Task: estimate the HISS result for Hg4S3Te [Pmn21].
Answer: electron band mass 0.06 mₑ

Q: What does r²SCAN+D3(BJ) give for SnLu$_{2}$CaO$_{6}$ [R3, No. 146]?
A: The electron band mass is 0.43 mₑ.

Task: estimate the r2SCAN result for ZnMgLi$_{2}$N$_{2}$ [R3m, No. 160].
Answer: electron band mass 0.22 mₑ

Q: What does PBEsol give for NbTl$_{2}$CsTe$_{4}$ [I$\bar{4}$2m, No. 121]?
A: The electron band mass is 0.82 mₑ.

Q: What does TASK give for ordered AlTe$_{0.25}$S$_{0.75}$ [Cm, No. 8]?
A: The electron band mass is 0.63 mₑ.

Q: What does r²SCAN+rVV10 give for PbB$_{2}$SiO$_{6}$ [R$\bar{3}$, No. 148]?
A: The electron band mass is 1.33 mₑ.

Task: estimate the r²SCAN+rVV10+SOC result for Hf3Si4C7 [R3m].
Answer: electron band mass 0.63 mₑ

Task: estimate the PBEsol result for BVO4 [I41/amd].
Answer: electron band mass 3.53 mₑ

Task: estimate the HSE06 result for Al$_{4}$PAs$_{2}$Sb [P$\bar{4}$2m, No. 111].
Answer: electron band mass 0.22 mₑ

Task: estimate the r2SCAN result for CaGeSeO$_{6}$ [P312, No. 149].
Answer: electron band mass 0.58 mₑ

Q: What does r2SCAN give for AlGaInSb$_{3}$ [Cmc2$_{1}$, No. 36]?
A: The electron band mass is 0.14 mₑ.

Task: estimate the rVV10 result for Sn$_{3}$Zr$_{2}$S$_{4}$Se$_{6}$ [P3m1, No. 156].
Answer: electron band mass 0.55 mₑ

Q: What does PBEsol give for Ca2Cu4SeS3 [Cm]?
A: The electron band mass is 0.17 mₑ.

Q: What does PBEsol give for RbLiH2I4 [I222]?
A: The electron band mass is 0.34 mₑ.

Q: What does HSE06 give for ScY$_{2}$GaN$_{4}$ [Cm, No. 8]?
A: The electron band mass is 0.34 mₑ.

Task: estimate the r²SCAN+D4 result for ordered Cs$_{2}$Se$_{0.5}$S$_{2.5}$ [Cm, No. 8].
Answer: electron band mass 0.66 mₑ

Task: estimate the PBEsol+U result for BaSr2NiSi2O8 [P-3m1] (remark: doubtful).
Answer: electron band mass 4.29 mₑ

Q: What does PBEsol give for magnesium tin nitride [I4$_{1}$/amd, No. 141] (remark: doubtful)?
A: The electron band mass is 0.18 mₑ.

Task: estimate the N12 result for Cs$_{4}$OCl$_{2}$ [I4/mmm, No. 139].
Answer: electron band mass 0.46 mₑ

Q: What does BLYP give for Zn$_{2}$CdMgSe$_{4}$ [I$\bar{4}$2m, No. 121]?
A: The electron band mass is 0.11 mₑ.

Q: What does PBEsol+U give for Zn$_{4}$BeMgSe$_{6}$ [P3m1, No. 156]?
A: The electron band mass is 0.14 mₑ.

Task: estimate the HSE06 result for ZnCd$_{2}$SeTe$_{2}$ [I$\bar{4}$m2, No. 119].
Answer: electron band mass 0.11 mₑ

Q: What does LDA give for OsBeSi [I4mm, No. 107]?
A: The electron band mass is 0.51 mₑ.

Q: What does r²SCAN+D4 give for CuPS$_{4}$ [P$\bar{1}$, No. 2] (remark: doubtful)?
A: The electron band mass is 1.53 mₑ.